(10-11) ε-TaN surface (space group P-62m), sites: 2 | RPA, on RPBE's structures | adsorption energy of CO in the RPA -1.30 eV
(011) orthorhombic IrSi surface, sites: 2 | RPA, on RPBE's structures | adsorption energy of CO in the RPA -1.02 eV